Calculations on an H atom (neighbours Ga at 1.71 Å (which has 3 O), Ga at 1.71 Å (3 O); nearest O at 2.81 and 2.81 Å) at an O vacancy holding two H (charge +2; as one H on metal and a hydroxyl; the missing O was bonded to 3 Ga; nearest metals Ga at 1.9 Å, Ga at 1.9 Å, Ga at 3.1 Å, Ga at 3.8 Å and Ga at 3.9 Å) in a-InGaO (In:Ga = 1:5) with r²SCAN (remark: such values missed their lab check, which had only other elements; a learned potential made the glass) yield a NQCC C_Q for ²H of 0.072 MHz and an asymmetry parameter of the nuclear quadrupole interaction of 0.34. With r²SCAN, we obtain for an H atom (of a hydroxyl; nearest O at 0.975 and 1.98 Å; its O has In at 2.18 Å (which has 6 O), In at 2.29 Å (6 O), In at 2.56 Å (6 O)) at interstitial H (charge +1; as a hydroxyl; nearest metals Zn at 2.5 Å, In at 2.6 Å, In at 2.7 Å, In at 2.9 Å and In at 3.1 Å) in a-InZnO (In:Zn = 5:1) (remark: such values missed their lab check, which had only other elements; a learned potential made the glass) a NQCC C_Q for ²H of 0.265 MHz and an asymmetry parameter of the nuclear quadrupole interaction of 0.01. Calculations on an H atom (neighbours Zn at 1.91 Å (which has 4 O), In at 2.01 Å (6 O), Zn at 2.06 Å (4 O); nearest O at 2.59 and 2.62 Å) at interstitial H (charge -1; as H on metal; nearest metals Zn at 1.9 Å, In at 2.0 Å, Zn at 2.1 Å, Zn at 2.8 Å and In at 3.3 Å) in a-InZnO (In:Zn = 2:1) with LAK on r²SCAN geometries (remark: such values missed their lab check, which had only other elements; a learned potential made the glass; usually not the lowest form at this charge) yield a NQCC C_Q for ²H of 0.020 MHz and an asymmetry parameter of the nuclear quadrupole interaction of 0.68.